DFT results

According to r2SCAN meta-GGA, ordered Hf₀.₅Zr₀.₅Co in Fm3̄m has a d ln μ/d ln V of the magnetic moment μ of 1.64 and an inverse volume compressibility of 141 GPa.

According to r2SCAN meta-GGA, La₅Fe₃Al₂ intermetallic in I2₁3 has a d ln μ/d ln V of the magnetic moment μ of 1.55 and an inverse volume compressibility of 43.1 GPa.

According to r2SCAN meta-GGA, FeSc₂GeSi in C2/m has a d ln μ/d ln V of the magnetic moment μ of 1.94 and an inverse volume compressibility of 106 GPa.

According to r2SCAN meta-GGA, Y12Fe6In in Im-3 has a d ln μ/d ln V of the magnetic moment μ of 0.84 and an inverse volume compressibility of 53.5 GPa.